First-principles data

Pd/Rh(111) surface alloy with 0.25 ML Pd in the top layer
functional: PBEsol
remark: the added element's arrangement is assumed
Ed − EF (outermost-layer Pd atoms): -2.42 eV
Ed − EF (outermost-layer Rh atoms): -1.82 eV

Pd/Ta(110) surface alloy with 0.25 ML Pd in the top layer
functional: r²SCAN+rVV10
remark: the added element's arrangement is assumed
Ed − EF (outermost-layer Pd atoms): -3.00 eV
Ed − EF (outermost-layer Ta atoms): 1.03 eV